DFT (PBE) run on ReSeTe [P-6m2, no. 187] (remark: doubtful: it includes the strain energy of another functional's geometry) finished: E_f = 0.18 eV atom⁻¹
PBE+U run on Gd5AgS8 [I-4, no. 82] finished: E_f = -2.09 eV atom⁻¹
PET-OMat-S (machine-learned potential) run on Pt3NiGeSi3 [Pm, no. 6] finished: E_f = -0.55 eV atom⁻¹
DFT (PBEsol) run on Y3Sc4GaN8 [Pmmm, no. 47] finished: E_f = -1.64 eV atom⁻¹
DFT-LDA run on AuCu3-type ScIn3 finished: E_f = -0.41 eV atom⁻¹
DFT (PBE) run on Ca2ScTaO6 [Pmm2, no. 25] finished: E_f = -3.09 eV atom⁻¹
MACE-MPA-0 (machine-learned potential) run on SrZn5 [P6/mmm, no. 191] finished: E_f = -0.21 eV atom⁻¹
MACE-MPA-0+D3(BJ) (machine-learned potential) run on Ba2TiSnO6 [P4/mmm, no. 123] finished: E_f = -2.88 eV atom⁻¹
DFT-LDA run on In2Ga3AlN6 [P3m1, no. 156] (remark: doubtful: it includes the strain energy of another functional's geometry) finished: E_f = -0.82 eV atom⁻¹
DFT (PBEsol) run on Au3In [Pmmn] finished: E_f = -0.14 eV atom⁻¹
PBE+D4 run on Ga2B4N3P3 [Cm, no. 8] (remark: doubtful: it includes the strain energy of another functional's geometry) finished: E_f = -0.34 eV atom⁻¹
DFT (PBE) run on RuO2 [Pa-3] (remark: doubtful: it includes the strain energy of another functional's geometry) finished: E_f = -0.95 eV atom⁻¹ [lab value: RuO2 (P42/mnm): formation enthalpy = -72.8 kcal/mol (298 K)]
optB88-vdW run on TiW3 [Ama2, no. 40] finished: E_f = 0.05 eV atom⁻¹
DFT (PBE) run on Sr2ZrPbO6 [P4/mmm, no. 123] (remark: doubtful: it includes the strain energy of another functional's geometry) finished: E_f = -2.42 eV atom⁻¹
DFT (PBEsol) run on WCrP2Cl2 [P-6m2, no. 187] (remark: doubtful: it includes the strain energy of another functional's geometry) finished: E_f = -0.04 eV atom⁻¹
DFT (PBEsol) run on ordered Ba0.5Sr0.5RuO3 [Amm2, no. 38] finished: E_f = -1.84 eV atom⁻¹